Simulation summary

Co7NiP4 [Pm] / r2SCAN meta-GGA / mean atoms-in-molecules (AIM) charge on Co: 0.23 e / mean atoms-in-molecules (AIM) charge on Ni: 0.30 e / mean atoms-in-molecules (AIM) charge on P: -0.47 e
BiMgS2Br [C2/m] / r2SCAN meta-GGA / mean atoms-in-molecules (AIM) charge on Bi: 1.37 e / mean atoms-in-molecules (AIM) charge on Mg: 1.71 e / mean atoms-in-molecules (AIM) charge on S: -1.13 e / mean atoms-in-molecules (AIM) charge on Br: -0.81 e
C2H12N2O7P2 [P-1] / r2SCAN+rVV10 / mean atoms-in-molecules (AIM) charge on C: 0.30 e / mean atoms-in-molecules (AIM) charge on H: 0.40 e / mean atoms-in-molecules (AIM) charge on P: 3.86 e / mean atoms-in-molecules (AIM) charge on O: -1.54 e / mean atoms-in-molecules (AIM) charge on N: -1.17 e
C11H6Fe3N2O8S2 [P-1] / r2SCAN+rVV10 / mean atoms-in-molecules (AIM) charge on Fe: 0.83 e / mean atoms-in-molecules (AIM) charge on C: 0.88 e / mean atoms-in-molecules (AIM) charge on O: -1.19 e / mean atoms-in-molecules (AIM) charge on N: -1.28 e / mean atoms-in-molecules (AIM) charge on H: 0.19 e / mean atoms-in-molecules (AIM) charge on S: -0.61 e
Mg2PdZn5 [I4/mmm] / r2SCAN meta-GGA / mean atoms-in-molecules (AIM) charge on Mg: 1.59 e / mean atoms-in-molecules (AIM) charge on Pd: -1.14 e / mean atoms-in-molecules (AIM) charge on Zn: -0.41 e
Ba2InUO6 [I4/m] / r2SCAN+U / mean atoms-in-molecules (AIM) charge on Ba: 1.59 e / mean atoms-in-molecules (AIM) charge on In: 1.96 e / mean atoms-in-molecules (AIM) charge on U: 2.75 e / mean atoms-in-molecules (AIM) charge on O: -1.32 e
ordered Mg0.5Cd0.5O [Pmmn] / r2SCAN meta-GGA / mean atoms-in-molecules (AIM) charge on Mg: 1.75 e / mean atoms-in-molecules (AIM) charge on Cd: 1.23 e / mean atoms-in-molecules (AIM) charge on O: -1.49 e
Ta2IrSi2 [C2/m] / r2SCAN meta-GGA / mean atoms-in-molecules (AIM) charge on Ta: 1.18 e / mean atoms-in-molecules (AIM) charge on Ir: -2.15 e / mean atoms-in-molecules (AIM) charge on Si: -0.10 e
YCo6As4 [P-6m2] / r2SCAN meta-GGA / mean atoms-in-molecules (AIM) charge on Y: 1.71 e / mean atoms-in-molecules (AIM) charge on Co: 0.11 e / mean atoms-in-molecules (AIM) charge on As: -0.59 e
Ca2Mg2Pd15 [R-3m] / r2SCAN meta-GGA / mean atoms-in-molecules (AIM) charge on Ca: 1.47 e / mean atoms-in-molecules (AIM) charge on Mg: 1.60 e / mean atoms-in-molecules (AIM) charge on Pd: -0.41 e
BaMg10Al2 [Fmmm] / r2SCAN meta-GGA / mean atoms-in-molecules (AIM) charge on Ba: 0.99 e / mean atoms-in-molecules (AIM) charge on Al: -2.54 e
C19H13BF2N2O2 [Cc] / r2SCAN+rVV10 / mean atoms-in-molecules (AIM) charge on C: 0.19 e / mean atoms-in-molecules (AIM) charge on H: 0.08 e / mean atoms-in-molecules (AIM) charge on B: 2.45 e / mean atoms-in-molecules (AIM) charge on O: -1.23 e / mean atoms-in-molecules (AIM) charge on N: -1.44 e / mean atoms-in-molecules (AIM) charge on F: -0.86 e